{"formula": "the reaction RuO4(g) + 2 N2H4(g) → Ru(s) + 2 N2(g) + 4 H2O(g)", "xc": "ωB97M(2) with measured sublimation enthalpies", "remark": "the same calculation in ωB97M-V missed its lab check", "heat of reaction at 298 K (ΔH) [eV]": -9.18}
{"formula": "reaction MoH2Cp2(g) + 5 HCHO(g) → Mo(s) + 5 C2H2(g) + 5 CO(g) + 6 H2(g)", "xc": "ωB97M(2) with measured sublimation enthalpies", "remark": "the same calculation in ωB97M-V missed its lab check", "heat of reaction at 298 K (ΔH) [eV]": 9.62}